Calculated properties

Q: What does r2SCAN-D4//ωB97X-D3(BJ) give for the gas-phase dissociative ionization e⁻ + Pt(CO)2(PF3) → Pt(CO)2⁺ + PF3 + 2 e⁻ (remark: not checked against measurements)?
A: The 0 K thermochemical limit for the reaction is 10.51 eV.